DFT results

When Sr2ZnCoO2S2 (space group P3m1) is calculated with r²SCAN, the splitting between the top valence band and the next same-spin band is 0.00 eV.
When K3NaO9Pu2 (space group #164) is calculated with r²SCAN, the splitting between the top valence band and the next same-spin band is 0.00 eV.
We ran r²SCAN on Cs3F7Ru (space group #127) and found that its splitting between the top valence band and the next same-spin band is 0.00 eV and its ΔE to VB top of opposite spin is 0.71 eV.
When Mg4MnSTe4 (space group #82) is calculated with r2SCAN+rVV10, the splitting between the top valence band and the next same-spin band is 0.00 eV.
When Sr2InIrO6 (space group C2/m) is calculated with r²SCAN, the splitting between the top valence band and the next same-spin band is 0.04 eV.
When Cs4RhO5 (space group I4) is calculated with r²SCAN, the splitting between the top valence band and the next same-spin band is 0.00 eV.
We ran r2SCAN+rVV10 on C14H11GdN2O11 (space group #2) and found that its splitting between the top valence band and the next same-spin band is 0.01 eV.
We ran r2SCAN+rVV10 on FeK2S4V (space group #70) and found that its splitting between the top valence band and the next same-spin band is 0.00 eV.